We ran PBEsol on TiW4 in No. 87 and found that its lowest Γ-point phonon frequency excluding acoustic modes (imaginary reported as negative) is 153.9 cm-1.
We ran r2SCAN on Ga2AlPAs2 in No. 156 (-0.75% biaxial strain parallel to (0001)) and found that its lowest Γ-point phonon frequency excluding acoustic modes (imaginary reported as negative) is 60.28 cm-1, its Tr(κ_L)/3 at 300 K is 37.80 W/m-K, its basal-plane (⊥ c) lattice thermal conductivity at T = 300 K is 41.63 W/m-K, its κ_L along the c axis at 300 K is 30.13 W/m-K and its Tr(κ_L)/3 at 300 K with zero isotopic mass variance is 38.51 W/m-K.